First-principles data

Compound, Symmetry, System, Functional, Pairing energy for Fermi energy at mid-gap (isolated defects minus complex) [eV], Pairing energy for neutral pair from neutral constituents (isolated defects minus complex) [eV]
HfO2, Pca21, Ti on Hf's site next to interstitial O, HSE, 0.21, 0.36